## K₂YbMgP₂ (P4̄m2)
r2SCAN+rVV10 shifted to the HSE06 gap results
index of refraction at 589 nm for light polarized perpendicular to the c-axis: 2.83
refractive index at 589 nm for light polarized along c: 2.67

## CuCdCl4 (C2/c)
r2SCAN+rVV10 shifted to the HSE06 gap results
real part of the refractive index at 589 nm with the electric field 61° off the a axis: 1.91
refractive index along the b axis at 589 nm: 1.92
n(589 nm) at 20° from c: 2.03

## RaSe₂ (C2/c)
r2SCAN+rVV10 shifted to the HSE06 gap results
refractive index at 589 nm normal to the ab plane: 2.22
refractive index along the b axis at 589 nm: 2.70
index of refraction along a at a wavelength of 589 nm: 3.66

## Rb₂PbO₃ (Cmc2₁)
r2SCAN shifted to the HSE06 gap results
index of refraction along a at a wavelength of 589 nm: 1.93
refractive index along the b axis at 589 nm: 1.96
refractive index at 589 nm for light polarized along c: 2.02

## 6H-perovskite Ba₃ZnSb₂O₉
r2SCAN shifted to the HSE06 gap results
index of refraction at 589 nm for light polarized perpendicular to the c-axis: 1.97
refractive index at 589 nm for light polarized along c: 1.98

## TlBa₂PaO₆ (C2/m)
r2SCAN shifted to the HSE06 gap results
refractive index along the b axis at 589 nm: 2.12
RI at 589 nm (almost normal to the bc plane): 2.12
n(589 nm) at 4° from c: 2.14

## SrBi₂F₈ (C2/m)
r2SCAN shifted to the HSE06 gap results
n(589 nm) at 29° from c: 1.74
real part of the refractive index at 589 nm with the electric field 17° off the a axis: 1.76
refractive index along the b axis at 589 nm: 1.77

## K2CdGeBr6 (R3)
r2SCAN+rVV10 shifted to the HSE06 gap results
index of refraction at 589 nm for light polarized perpendicular to the c-axis: 2.21
refractive index at 589 nm for light polarized along c: 2.19